DFT results

Calculations on the (001) facet of δ-HfN (slab thickness = 4.5 Å) with r²SCAN+SOC yield a mean density of states in a window of roughly ±0.2 eV centred on EF of 0.463 states/eV per atom. With PBEsol, we obtain for TiMoPt2Ni2 (Cm) a mean density of states in a window of roughly ±0.2 eV centred on EF of 0.679 states/eV per atom. With PBE, we obtain for the (111) facet of Ru (No. 225) (slab thickness = 19.8 Å) a mean density of states in a window of roughly ±0.2 eV centred on EF of 1.247 states/eV per atom. Calculations on the (101) facet of tetrataenite (NiFe) (slab thickness = 6.2 Å) with LDA yield a mean density of states in a window of roughly ±0.2 eV centred on EF of 0.959 states/eV per atom, a spin polarisation in the vicinity of the Fermi level of -67.20 % and a maximum site-projected spin moment of 2.950 μ_B.